DFT results

Task: estimate the ωB97M-V//ωB97X-D3(BJ) result for gaseous [CuF]2 (name: copper monofluoride dimer) (remark: not checked against measurements).
Answer: adiabatic ionization energy (AIE) 8.34 eV, electron affinity (vertical) 1.92 eV, adiabatic electron affinity EA_ad 2.09 eV and vertical detachment energy of the anion 2.30 eV

Task: estimate the B2GP-PLYP-D3(BJ)//ωB97X-D3(BJ) result for gaseous NiBr2 (name: nickel dibromide) (remark: not checked against measurements; a ground state's spin is unsure).
Answer: adiabatic ionization potential with rearrangement of the cation 10.65 eV

Task: estimate the ωB97M-V//ωB97X-D3(BJ) result for gaseous (CH3)3CNCHCHNC(CH2)(CH3)2 (remark: not checked against measurements).
Answer: adiabatic ionization potential with rearrangement of the cation 4.47 eV

Q: What does CCSD(T)//ωB97X-D3(BJ) give for gaseous FeO(OH)2 (name: dihydroxooxoiron) (remark: not checked against measurements; a ground state's spin is unsure)?
A: The adiabatic ionization energy (AIE) is 10.11 eV.

Task: estimate the r2SCAN-D4//ωB97X-D3(BJ) result for gaseous RuF4 (name: ruthenium tetrafluoride) (remark: not checked against measurements; a ground state's spin is unsure).
Answer: adiabatic ionization energy (AIE) 11.40 eV

Q: What does r2SCAN-D4//ωB97X-D3(BJ) give for gaseous Mo(NtBu)(NMe2) (name: (tert-butylimido)(dimethylamido)molybdenum) (remark: not checked against measurements; a ground state's spin is unsure)?
A: The adiabatic ionization energy (AIE) is 6.15 eV.

Q: What does CCSD(T)//ωB97X-D3(BJ) give for gaseous GeFCl3 (name: trichlorofluorogermane) (remark: not checked against measurements)?
A: The adiabatic ionization energy (AIE) is 11.78 eV, the electron affinity (vertical) is 0.40 eV, the adiabatic electron affinity EA_ad is 1.73 eV and the vertical detachment energy of the anion is 3.51 eV.

Q: What does B2GP-PLYP-D3(BJ)//ωB97X-D3(BJ) give for gaseous FeCl(CO)4 (name: tetracarbonylchloroiron) (remark: not checked against measurements; a ground state's spin is unsure)?
A: The adiabatic ionization energy (AIE) is 8.94 eV.

Q: What does PBE0-D3(BJ)//ωB97X-D3(BJ) give for gaseous ZrI (name: zirconium monoiodide) (remark: not checked against measurements; a ground state's spin is unsure)?
A: The adiabatic ionization energy (AIE) is 6.51 eV and the adiabatic electron affinity EA_ad is 1.05 eV.

Q: What does CCSD(T)//ωB97X-D3(BJ) give for gaseous CoBr2 (name: cobalt dibromide) (remark: not checked against measurements; a ground state's spin is unsure)?
A: The adiabatic ionization energy (AIE) is 10.18 eV.

Q: What does ωB97M-V//ωB97X-D3(BJ) give for gaseous SnMe2(NHMe) (name: dimethyl(methylamido)tin) (remark: not checked against measurements)?
A: The adiabatic ionization energy (AIE) is 6.06 eV.

Task: estimate the ωB97M-V//ωB97X-D3(BJ) result for gaseous TiCl3Br (name: bromotrichlorotitanium) (remark: not checked against measurements).
Answer: adiabatic ionization energy (AIE) 10.76 eV and electron affinity (vertical) 2.59 eV

Task: estimate the PBE0-D3(BJ)//ωB97X-D3(BJ) result for gaseous GaCl2(NSi2H6) (name: dichloro(disilylamido)gallium) (remark: not checked against measurements).
Answer: adiabatic ionization energy (AIE) 9.23 eV, electron affinity (vertical) 0.29 eV, adiabatic electron affinity EA_ad 1.72 eV and vertical detachment energy of the anion 3.09 eV

Q: What does ωB97M-V//ωB97X-D3(BJ) give for gaseous SeO2Cl (name: chlorodioxoselenium) (remark: not checked against measurements)?
A: The adiabatic ionization potential with rearrangement of the cation is 9.57 eV, the electron affinity (vertical) is 3.97 eV and the vertical detachment energy of the anion is 4.87 eV.

Q: What does r2SCAN-D4//ωB97X-D3(BJ) give for gaseous CH2ClI (name: chloroiodomethane)?
A: The adiabatic ionization energy (AIE) is 9.53 eV.

Q: What does ωB97M-V//ωB97X-D3(BJ) give for gaseous TiF2Cl2 (name: dichlorodifluorotitanium) (remark: not checked against measurements)?
A: The adiabatic ionization energy (AIE) is 11.59 eV, the electron affinity (vertical) is 1.89 eV, the adiabatic electron affinity EA_ad is 2.67 eV and the vertical detachment energy of the anion is 3.32 eV.

Q: What does ωB97M-V//ωB97X-D3(BJ) give for gaseous SiMe2(dmp) (name: (3-dimethylaminopropyl)dimethylsilicon) (remark: not checked against measurements)?
A: The adiabatic ionization energy (AIE) is 3.50 eV.

Q: What does ωB97M-V//ωB97X-D3(BJ) give for gaseous CH3CBrCH3 (remark: not checked against measurements)?
A: The adiabatic ionization energy (AIE) is 7.11 eV.

Q: What does ωB97M-V//ωB97X-D3(BJ) give for gaseous LaCl2 (name: lanthanum dichloride) (remark: not checked against measurements)?
A: The adiabatic ionization energy (AIE) is 5.86 eV, the electron affinity (vertical) is 1.21 eV, the adiabatic electron affinity EA_ad is 1.28 eV and the vertical detachment energy of the anion is 1.34 eV.

Task: estimate the B2GP-PLYP-D3(BJ)//ωB97X-D3(BJ) result for gaseous PtS2 (name: platinum disulfide) (remark: not checked against measurements; a ground state's spin is unsure).
Answer: adiabatic ionization potential with rearrangement of the cation 9.52 eV

Task: estimate the r2SCAN-D4//ωB97X-D3(BJ) result for gaseous ZnEtF (name: ethylfluorozinc) (remark: not checked against measurements).
Answer: adiabatic ionization energy (AIE) 9.63 eV

Q: What does ωB97M-V//ωB97X-D3(BJ) give for gaseous Se(NCO) (name: (isocyanato)selenium) (remark: not checked against measurements)?
A: The adiabatic ionization energy (AIE) is 9.05 eV.

Q: What does ωB97M-V//ωB97X-D3(BJ) give for gaseous ZnMe(iBu) (name: isobutyl(methyl)zinc) (remark: not checked against measurements)?
A: The adiabatic ionization energy (AIE) is 8.35 eV.

Task: estimate the B2GP-PLYP-D3(BJ)//ωB97X-D3(BJ) result for gaseous Ga(CF3)3 (name: tris(trifluoromethyl)gallium) (remark: not checked against measurements).
Answer: adiabatic ionization energy (AIE) 10.42 eV, electron affinity (vertical) 1.41 eV, adiabatic electron affinity EA_ad 2.28 eV and vertical detachment energy of the anion 3.44 eV

Task: estimate the B2GP-PLYP-D3(BJ)//ωB97X-D3(BJ) result for gaseous Fe(C4H6) (name: (butadiene)iron) (remark: not checked against measurements; spin-contaminated).
Answer: adiabatic ionization energy (AIE) 6.40 eV

Task: estimate the ωB97M-V//ωB97X-D3(BJ) result for gaseous Cu(OH)(Me-amd) (name: (N,N'-dimethylacetamidinato)(hydroxo)copper) (remark: not checked against measurements; a ground state's spin is unsure).
Answer: adiabatic ionization energy (AIE) 7.50 eV

Q: What does PBE0-D3(BJ)//ωB97X-D3(BJ) give for gaseous TiClBr2 (name: dibromochlorotitanium) (remark: not checked against measurements)?
A: The adiabatic ionization energy (AIE) is 8.78 eV, the electron affinity (vertical) is 1.82 eV, the adiabatic electron affinity EA_ad is 2.20 eV and the vertical detachment energy of the anion is 2.62 eV.

Q: What does ωB97M-V//ωB97X-D3(BJ) give for gaseous AlH2(NHMe2) (name: (dimethylamine)dihydridoaluminium) (remark: not checked against measurements)?
A: The adiabatic ionization energy (AIE) is 5.15 eV.

Q: What does ωB97M-V//ωB97X-D3(BJ) give for gaseous C8H23O4Si4 (SMILES [CH2][Si]1(C)O[Si](C)(C)O[Si](C)(C)O[Si](C)(C)O1) (remark: not checked against measurements)?
A: The adiabatic ionization potential with rearrangement of the cation is 5.20 eV.

Q: What does PBE0-D3(BJ)//ωB97X-D3(BJ) give for gaseous NCl3 (name: nitrogen trichloride) (remark: not checked against measurements)?
A: The adiabatic ionization energy (AIE) is 9.38 eV, the electron affinity (vertical) is 1.14 eV, the adiabatic electron affinity EA_ad (pronounced bond stretching in the anion) is 2.48 eV and the VDE at the anion's greatly elongated equilibrium geometry is 3.62 eV.

Task: estimate the r2SCAN-D4//ωB97X-D3(BJ) result for gaseous Mo(NMe2)3 (name: tris(dimethylamido)molybdenum) (remark: not checked against measurements; a ground state's spin is unsure).
Answer: adiabatic ionization energy (AIE) 5.46 eV

Q: What does ωB97M-V//ωB97X-D3(BJ) give for gaseous AlCl(dmae) (name: chloro(2-dimethylaminoethoxo)aluminium) (remark: not checked against measurements)?
A: The adiabatic ionization energy (AIE) is 5.45 eV.